First-principles data

Calculations on the 99Ru Mössbauer spectrum of Ru3AlGe2 (Cmmm) with r2SCAN yield a mean isomer shift against Ru metal of -0.57 mm/s.

With r2SCAN, we obtain for BaLa₃Ru (Amm2) an electrons per atom (filled shells, Ru 4d) of 7.4 and a band centre from the Fermi level (filled shells, Ru 4d) of -2.38 eV.

Calculations on PaI₃Br (C2/m) with HSE06 yield a calculated least direct gap of 2.75 eV.

With r2SCAN, we obtain for CaMgIn2 (Fm-3m) a wavelength (dip in reflectance) of 460 nm and a reflectance (dip in reflectance) of 46 %.

With r2SCAN, we obtain for Ti4PtIn (C2/m) a permittivity at 633 nm (ε1) of -0.06 and a permittivity at 633 nm (ε2) of 23.

With r²SCAN+U shifted to the HSE06 gap, we obtain for GaCr2VO6 (R3) a refractive index at long wavelengths of 2.17, an electronic permittivity of 4.72, a refractive index at 589 nm of 2.24, a birefringence at long wavelengths of 0.020, a birefringence at 589 nm of 0.023 and a Abbe number of 22.

Calculations on TaWCr₂ (Fm3̄m) with r2SCAN yield a states at the Fermi level of 0.57 per eV per atom.

With r2SCAN, we obtain for Hf2CoRh (P4/mmm) a unscreened plasma energy of free electrons of 4.34 eV, a least unscreened plasma energy over polarisations of 2.22 eV, a lowest plasmon of 12.60 eV, a sunlight absorbed by an opaque piece of 46 %, a daylight through a 10 nm film of 32 % and a width of hyperbolic range of 0.00 eV.

With r2SCAN, we obtain for TmAu₃Al₇ (R3̄c) a permittivity at 633 nm (ε1) of 9.6 and a permittivity at 633 nm (ε2) of 34.

With r2SCAN, we obtain for ThNi2Ge2 (I4/mmm) a resistivity times mean free path along worst axis of 14.4 ×10⁻¹⁶ Ω m².

Calculations on Sc₂Ni₉Cu (P4/mmm) with r2SCAN yield an interband ε2 (3 eV) of 15 and an interband ε2 (5 eV) of 8.4.

Calculations on Ta₂NbPt₈ (C2/m) with r2SCAN yield a resistivity times mean free path along worst axis of 39.2 ×10⁻¹⁶ Ω m².